Calculated properties

formula & space group & case & theory & remark & result \\
\hline
4H-SiC & P6$_3$mc, hexagonal & S on the C site neighboring interstitial O (S$_{C}$–O$_{i}$), 4H polytype, charge +1, spin 1/2, on the quasi-cubic site of C, about C1 symmetry, nucleus: Si with 4 C at 1.81 to 1.89 Å, 1.81 Å from the atom with the most spin & PBEsol on HSE06 geometries & this charge is never the stable one & net unpaired spin inside the atomic Voronoi polyhedron 0.021 electrons \\
anatase (TiO$_2$) & - & Mn on the Ti site (MnTi), charge -1, spin 2, about D2d symmetry, nucleus: Ti with 6 O at 1.92 to 2.02 Å, 3.02 Å from the atom with the most spin, mean of 4 alike & r²SCAN on HSE06 geometries & - & net unpaired spin inside the atomic Voronoi polyhedron 0.016 electrons \\
Hf1 O4 Zr1 & Pc, monoclinic & F on the O site neighboring W on the Hf site (FO–WHf), polar orthorhombic phase, Hf and Zr in alternate (001) planes, charge 0, spin 3/2, on the O site with 2 Hf and 1 Zr at a mean 2.11 Å, about C1 symmetry, nucleus: Zr with 7 O at 2.04 to 2.25 Å, 3.35 Å from the atom with the most spin & HSE06 & - & net unpaired spin inside the atomic Voronoi polyhedron 0.009 electrons; PAW-sphere s spin population of the atom 0.003 electrons; d-projected spin magnetization within the atom's PAW sphere 0.006 electrons \\
hexagonal La$_2$O$_3$ & P$\bar{3}$m1, trigonal & Co on the La site (CoLa), charge +2, spin 3, about Cs symmetry, nucleus: Co with 4 O at 1.79 to 1.84 Å, part of the defect and with the most spin & r²SCAN on HSE06 geometries & a lower, rearranged state exists & net unpaired spin inside the atomic Voronoi polyhedron 3.137 electrons \\
monoclinic HfO2 & P21/c & Lu on Hf's site next to Zr on Hf's site, charge +1, spin 1, about C1 symmetry, nucleus: Lu with 7 O at 2.13 to 2.43 Å, part of the defect, 2.25 Å from the atom with the most spin & PBEsol on HSE06 geometries & - & net unpaired spin inside the atomic Voronoi polyhedron 0.032 electrons \\
monoclinic ZrO$_2$ & - & Cl on the O site neighboring Ta on the Zr site (ClO–TaZr), charge 0, spin 1, on the O site with 3 Zr at a mean 2.09 Å, about C1 symmetry, nucleus: Ta with 6 O at 2.10 to 2.22 Å and 1 Cl at 2.36 Å, part of the defect and with the most spin & HSE06 & - & net unpaired spin inside the atomic Voronoi polyhedron 1.208 electrons; PAW-sphere s spin population of the atom 0.135 electrons; l = 1 component of the spin population in the atom's PAW sphere 0.002 electrons; d-projected spin magnetization within the atom's PAW sphere 1.154 electrons; N$_f$↑ − N$_f$↓ in the atom's PAW sphere 0.001 electrons \\
diamond cubic Si & Fd-3m & Pt on Si's site next to interstitial Na, charge 0, spin 1/2, about C1 symmetry, nucleus: Si with 4 Si at 2.35 to 2.50 Å and 1 Na at 2.74 Å, 3.89 Å from the atom with the most spin & PBEsol on HSE06 geometries & the ground state is unsure & net unpaired spin inside the atomic Voronoi polyhedron 0.030 electrons \\
zincblende InP & - & Na on the In site (NaIn), charge -1, spin 1/2, about C3v symmetry, nucleus: In with 4 P at 2.55 to 2.56 Å, 4.52 Å from the atom with the most spin, mean of 3 alike & HSE06 & - & net unpaired spin inside the atomic Voronoi polyhedron -0.002 electrons; PAW-sphere s spin population of the atom -0.001 electrons; l = 1 component of the spin population in the atom's PAW sphere -0.002 electrons; d-projected spin magnetization within the atom's PAW sphere 0.001 electrons \\
wurtzite AlN & P6$_3$mc, hexagonal & Sc on the Al site neighboring Ti on the Al site (ScAl–TiAl), charge -1, spin 1, about Cs symmetry, nucleus: Ti with 4 N at 2.03 to 2.22 Å, part of the defect and with the most spin & DD-PBE0 on HSE06 geometries & - & net unpaired spin inside the atomic Voronoi polyhedron 1.419 electrons \\
zincblende SiGe & - & Sn on the Ge site neighboring interstitial H (Sn$_{Ge}$–H$_{i}$), an ordered alloy, charge 0, spin 1/2, about C3v symmetry, nucleus: Si with 3 Ge at 2.39 to 2.40 Å and 1 Sn at 2.55 Å, 2.55 Å from the atom with the most spin, mean of 3 alike & DD-PBE0 on HSE06 geometries & this charge is never the stable one; sensitive to the k-mesh & net unpaired spin inside the atomic Voronoi polyhedron 0.028 electrons \\
β-Si$_3$N$_4$ & - & vanadium on the Si site, charge 0, spin 1/2, about Cs symmetry, nucleus: Si with 4 N at 1.72 to 1.74 Å, 3.05 Å from the atom with the most spin, mean of 2 alike & PBEsol on HSE06 geometries & - & net unpaired spin inside the atomic Voronoi polyhedron 0.008 electrons \\
alpha-quartz SiO$_2$ & - & Ga on the Si site neighboring Mg on the Si site (GaSi–MgSi), charge 0, spin 1/2, about C1 symmetry, nucleus: Si with 4 O at 1.56 to 1.64 Å, 3.96 Å from the atom with the most spin & PBEsol on HSE06 geometries & - & net unpaired spin inside the atomic Voronoi polyhedron 0.001 electrons \\